crystal, case, theory, remark, d_min(F_ads-Hf_surf) [Å], largest Xe-F bond length change upon adsorption [Å]
XeF2 on the fluorinated (001) surface of monoclinic HfO2 carrying 7.6 bridging F atoms per nm², "undissociated, 0.95 molecules/nm²", r2SCAN+rVV10, "one of several forms of this termination; the surface is metastable, as it has a lower form; at best metastable, as a reacted form is lower in r2SCAN+rVV10", 2.21, 0.102